Calculated properties

Y on Si's site in alpha-quartz SiO2 (space group P3221) (charge 0, spin 1/2, about C1 symmetry, nucleus: Y with 6 O at 2.02 to 2.88 Å, part of the defect, 2.59 Å from the atom with the most spin) was studied in PBEsol on HSE06 geometries (remark: the isotropic part lacks core polarization), where its isotropic ⁸⁹Y hyperfine coupling a equals 4.09 MHz and its axial ⁸⁹Y hyperfine coupling b (A∥ = a + 2b) equals -0.01 MHz.
Within DFT (PBEsol), Li vacancy in Al3Li (space group Pm-3m) (remark: the same calculation in r2SCAN missed its lab check on diffusion in compounds; a lower path may exist) is found to have a migration barrier of 1.18 eV and an activation energy of diffusion, formation plus migration (stoichiometric crystal at 300 °C) of 1.84 eV.
Within RPBE//rev-vdW-DF2, the bond-breaking step H2O* → OH* + H* on fluorine-precovered iridium (111), 13.6 F nm⁻² (A = 1.03 nm²) (remark: any barrier to entering the layer is left out) is found to have an energy of the transition state relative to the gas-phase reactant of 0.76 eV.
Within RPBE//r2SCAN+rVV10, the reaction Al(C2H5)* + F* + C2H6(g) → Al(C2H5)2* + HF(g) at a top Al atom (originally bonded to 3 O and 3 F) on fluorinated α-Al2O3(0001) with 15.3×10¹⁴ F/cm² (cell area 1.37 nm²) (remark: not checked against measurements) is found to have a reaction energy of the ligand's uptake of 3.92 eV.
Within ωB97M-V//ωB97X-D3(BJ), the bimolecular gas-phase O-transfer step from MoO3 + CO to MoO2 + CO2 (remark: this method missed its lab check on activation energies; the saddle lies below the separated products; part of the path wasn't followed, so the barrier may be higher) is found to have a transition-state enthalpy at 298 K (relative to the separated reactants, singlet path) of -44.8 kJ/mol.
An O atom (bonded to 1 In and 2 Ga; 2.85 Å from the defect) at an O vacancy (charge +2; the missing O was bonded to 4 Ga; nearest metals Ga at 2.1 Å, Ga at 2.1 Å, Ga at 2.1 Å, Ga at 2.2 Å and Ga at 3.3 Å) in a-In-Ga-O (cation ratio In:Ga = 1:2) was studied in HSE06 on r2SCAN geometries (remark: such values missed their lab check; a learned potential made the glass; the sign means little, as η is near 1), where its quadrupole coupling C_Q of ¹⁷O equals 4.92 MHz.
Within rev-vdW-DF2, lone Rh atom on a substrate-free pristine 1H-TaS2 single layer (remark: the same calculation in r2SCAN+rVV10 missed its lab check) is found to have a binding energy (at its deepest site, against the free atom, positive if bound) of 5.07 eV, an energy relative to the free atom (at the transition state for passing through) of -2.38 eV, an energy relative to bulk Rh (at its deepest site) of 1.04 eV and an energy relative to bulk Rh (at the transition state for passing through) of 3.73 eV.
A C atom (bonded to H, N and 2 C; one of 2 alike) of intact adsorbed SiH3(NiPr2) on clean amorphous InGaZnO4 surface (surface coverage 0.86 nm⁻²) was studied in PBEsol ΔSCF on r2SCAN+rVV10 geometries (remark: its lab check passed, but had no case like this; one small patch, and a learned potential made the glass; partly dissociated, with a bond stretched by over 18%; at best metastable, as a reacted form is lower; a bond of the surface opens), where its core-level C 1s binding energy (from the vacuum level of the adsorbate-free surface, calibrated to one measured line) equals 292.04 eV.